[r²SCAN] NH4YbP2O7 (P2_1/c, No. 14): average Bader volume per N atom = 15.8 Å3, average Bader volume per H atom = 2.7 Å3, average Bader volume per Yb atom = 12.4 Å3, average Bader volume per P atom = 2.8 Å3, average Bader volume per O atom = 17.0 Å3
[r²SCAN+rVV10] telluronevskite (Bi3TeSe2) (P-3m1, No. 164): average partial charge on bismuth by Bader partitioning = 0.67 e, average partial charge on tellurium by Bader partitioning = -0.48 e, average partial charge on selenium by Bader partitioning = -0.77 e
[r²SCAN+rVV10] C5H11O6P (P-1): shear modulus μ = 5.5 GPa, elastic modulus = 14.5 GPa, negative ratio of transverse to axial strain = 0.32, calculated density = 1.65 g/cc, bulk modulus = 12.2 GPa, A^U = 2.3
[r²SCAN] InIrHf2 (P4/mmm, No. 123): formation energy from the elements = -0.59 eV atom⁻¹
[r²SCAN] MgCa2AsP (Cmc2_1, No. 36): energy separation between the two highest valence bands = 0.00 eV
[r²SCAN+rVV10] C8H22I4N2Pb (P2_1/c, No. 14): shear modulus μ = 5.3 GPa, elastic modulus = 14.0 GPa, negative ratio of transverse to axial strain = 0.31, calculated density = 2.97 g/cc, bulk modulus = 12.0 GPa, A^U = 1.6
[r²SCAN+rVV10] C24H31KN4O16 (P-1): K 3p orbital occupancy per atom = 6.0, centre of gravity of the occupied K 3p states with respect to the top of the valence band = -11.27 eV, C 2p orbital occupancy per atom = 2.7, centre of gravity of the occupied C 2p states with respect to the top of the valence band = -5.07 eV, O 2p orbital occupancy per atom = 4.4, centre of gravity of the occupied O 2p states with respect to the top of the valence band = -3.54 eV
[r²SCAN] La2Ni5Cu5 (Pmmm): absorption cross section per unit volume of a small sphere in water from 400 to 700 nm = 17 μm²/μm³, absorption cross section per unit volume of a small sphere in water from 700 to 1350 nm = 3.8 μm²/μm³